DFT results

At the r2SCAN+rVV10 level, a C atom (in a molecule with no bond to the surface; bonded to 3 H and C; one of 3 alike) of intact adsorbed dicobalt hexacarbonyl tert-butylacetylene on α-cristobalite SiO2(101) with 4.9 single silanols per nm² (coverage 0.61 per nm²) shows a bond distance R(C–H) of 1.09 Å, a length of the C–C bond of 1.54 Å and a height h above the top non-H atom of the adsorbate-free slab of 2.2 Å.

According to hybrid DFT (HSE06), the $\mathrm{Be_{In}}$–$\mathrm{N_{P}}$ center in zinc-blende indium phosphide (global-minimum configuration found for each charge state) has a lowest diagonal component of the elastic dipole tensor in its principal axes, for charge state +2 and a Fermi level at the valence band edge (positive if it swells the crystal) of 3.3 eV, a middle of the three eigenvalues of the elastic dipole P, charge state q = +2, Fermi level pinned at the VBM, P > 0 for expansion of 6.7 eV and an elastic dipole tensor, max. principal value (q = +2, E$_{F}$ at VBM, > 0 for expansion) of 11.3 eV.

At the DFT (r2SCAN) level, hexagonal beryllium oxide in P6$_{3}$mc (wurtzite, (0001)[1$\bar{1}$00] shear, all other stress components relaxed) shows a shortest interatomic distance d(Be–O) at the highest stress for pairs that were neighbours before straining of 1.59 Å and a length of the longest original Be–O bond at the stress maximum of 1.79 Å.

At the rev-vdW-DF2 level, an ordered monolayer of the alcohol C4H10O (R-OH → RO* + H*, R = butyl, H* on a surface anion) on clean rutile SnO$_{2}$ (110) surface (remark: this kind of calculation missed its lab check; sensitive to the slab's thickness; at one density or more, protons moved, so the layer isn't quite the equation's product) shows a grafting density σ with minimum energy per molecule (σ = 2.33, 3.11 or 4.66) of 2.33 molecules/nm².